Computed values

Ge2SSe, neutral Se vacancy in a sheet, 32-atom cell
functional: EV93
EA: 3.20 eV